Within DFT (r2SCAN), an Ag atom inserted into amorphous La2Si2O7 (in the +1 charge state, mean over the most stable site of each cell) (remark: this method missed its lab check; a learned potential made the glass) is found to have a nearest-neighbor distance of Ag of 2.14 Å.
Within a mean-field microkinetic model on rev-vdW-DF2 (worse than guessing on published processes), thermal ALD of ScSi on Sc/Si-terminated ScSi(010) (axes c < a < b) from Sc(N(CH3)2)3, then SiH4 (doses: 10 Pa for 2 s then 100 Pa for 10 s, with 5 s purges) (remark: this model missed its lab check; the model has no silicide that is richer in Si; growth from the precursor alone may be false; the model has no sink for the precursor's carbon, so any that stays limits growth; saturation is unsure, as dense layers rebuild the surface; no growth of ScSi, with solid SiC favoured; that may be false, as this functional puts deposition too far uphill) is found to have a net number of Sc atoms deposited per unit area per cycle at 100 °C of 0.00 atoms/nm², a net number of Sc atoms deposited per unit area per cycle at 200 °C of 0.00 atoms/nm² and a net number of Sc atoms deposited per unit area per cycle at 300 °C of 0.00 atoms/nm².
Sb/Ru(10-10) (single adatom) was studied in transition-state theory on r²SCAN+rVV10 with PBEsol's prefactor (remark: this method missed its lab check on barriers; the slab's magnetism may be an artefact), where its jump rate per path in the next-easiest direction after the easiest at 25 °C equals 3e-09 s⁻¹, its jump rate per path in the next-easiest direction after the easiest at 100 °C equals 4.6e-05 s⁻¹, its jump rate per path in the next-easiest direction after the easiest at 250 °C equals 2.7 s⁻¹ and its jump rate per path in the next-easiest direction after the easiest at 400 °C equals 1200 s⁻¹.
Within HSE06-D3(BJ)//r²SCAN+rVV10, the reaction Ga(C2H5)2* → GaH(C2H5)* + C2H4(g) (β-hydride elimination; the group's β H atom goes to the Ga atom that bore the alkyl) at the two atoms of one dimer (Ge-Ga(C2H5)2 and Ge-H) on otherwise H-covered Si(001)-2×1, with its top layer of Ge (computational cell spanning 2.36 nm^2) (remark: not checked against measurements) is found to have an activation energy Ea of 1.45 eV, an activation barrier for the reverse reaction, starting from the adsorbed products of 0.49 eV and an overall energy barrier including desorption (largest rise from any state to a subsequent one) of 1.55 eV.
Within r²SCAN+rVV10, a surface O atom (bonded to H and Hf, and to Ge of the adsorbate; 0.1 Å below the adsorbate-free surface's top heavy atom; one of 2 alike) beside intact adsorbed GeCl4 on a-HfO2 (6.7 OH/nm²) (coverage = 0.84/nm2) (remark: one small patch, and a learned potential made the glass; at best metastable, as a reacted form is lower) is found to have an O-H bond distance of 0.97 Å, an O-Hf bond distance of 2.16 Å and an O–Ge(ads) bond length of 1.95 Å.
A C atom (in C2H7GaN; bonded to 3 H and C) of the adsorbed product of the step O-GaEt2* + NH3 → O-GaEt(NH2)* + C2H6 (earlier: GaEt3 binds at O-H and loses Et as C2H6) on (101)-oriented α-cristobalite SiO2 with a single-silanol surface concentration of 4.9 × 10¹⁴ cm⁻² (coverage = 0.61/nm2) was studied in PBEsol ΔSCF on r²SCAN+rVV10 geometries (remark: its lab check passed, but had no case like this; the product may have lower forms), where its binding energy Eb of the carbon 1s level with respect to the vacuum level of the surface without adsorbates (calibrated to one measured line) equals 290.31 eV.
gaseous Se(SiH3)Cl (name: chloro(silyl)selenium) was studied in binary-encounter-Bethe (BEB) theory on G0W0 levels//ωB97X-D3(BJ) (remark: not checked against measurements), where its total electron-impact ionization cross section at 70 eV equals 12.4 Å², its total electron-impact ionization cross section at 100 eV equals 11.5 Å², its total electron-impact ionization cross section at 200 eV equals 8.53 Å², its total electron-impact ionization cross section at 500 eV equals 4.73 Å² and its total electron-impact ionization cross section at 1000 eV equals 2.80 Å².
Within HSE06 ΔSCF on r²SCAN geometries, a random atom in amorphous In-Ga-Zn oxide (In:Ga:Zn = 1:1:2) (defect-free) (remark: not checked against measurements; a learned potential made the glass) is found to have an average O 1s binding energy of the 3 sites bonded to 1 In and 2 Zn minus the average for O in the defect-free film of -0.67 eV, an average O 1s binding energy of the 9 sites bonded to 1 In and 3 Zn minus the average for O in the defect-free film of -0.10 eV, a site-averaged Zn 2p CLS (16 sites, site BE minus mean Zn BE in the defect-free film) of -0.04 eV, a lowest Zn 2p core-level shift among 16 sites, relative to the mean Zn 2p binding energy of the defect-free film of -0.54 eV and a Zn 2p core-level shift (CLS) from the mean Zn 2p BE of the defect-free film, maximum across 16 sites of 0.40 eV.
Mn on Si's site in 3C-SiC (space group F-43m) (net spin 3 μB at charge 0 and 4 μB at charge -1) was studied in HISS (remark: the carrier changes its orbital on the way; from an extrapolated curve; such barriers missed their lab check, and real ones can be far lower), where its classical electron-capture energy barrier from the crossing of the configuration-coordinate curves, initial charge 0 equals 0.37 eV and its classical hole trapping barrier from configuration-coordinate potential energy curves, defect charge -1 before capture equals 1.69 eV.
an antiparallel bilayer of MgCl2 on HfS2 in AbC AcB stacking (sites lettered from the bottom, anions in capitals, strained to a common lattice) was studied in rev-vdW-DF2 with spin-orbit coupling (remark: not checked against measurements), where its valence band maximum at the Γ point with respect to the top-surface vacuum level equals -6.367 eV, its layer-resolved VBM weight (layer 1, numbered bottom to top) equals 100 %, its layer-resolved VBM weight (layer 2, numbered bottom to top) equals 0.00 %, its energy of the conduction band bottom at M with the top-side vacuum level set to zero equals -5.246 eV, its fraction of the CBM state localized on layer 1 from the bottom equals 100 % and its fraction of the CBM state localized on layer 2 from the bottom equals 0.00 %.
Within CCSD(T)//ωB97X-D3(BJ), gaseous TeF6 (name: tellurium hexafluoride) (remark: not checked against measurements) is found to have an adiabatic ionization energy of 14.70 eV, a vertical electron affinity of 1.22 eV and a VDE (anion) of 3.78 eV.
a shorted capacitor of polar (Pca21) Hf0.5Zr0.5O2 (001) between N-ended TiN(111) electrodes (8 cation planes thick, ordered alloy, rock-salt TiN strained to fit the film, abrupt single-domain model, polarization counted from cubic fluorite, with 1 O added for each outermost cation at its top interface, polarized toward the top interface) was studied in r²SCAN+rVV10 (remark: not checked against measurements; an electrode reconstructed), where its out-of-plane zero-field polarization of the structure at the film center, relative to cubic fluorite equals 55.8 μC cm⁻², its displacement field D in the middle of the film equals 56.1 μC cm⁻² and its relative change in out-of-plane lattice spacing from bulk to film center at the same in-plane lattice equals -0.1 %.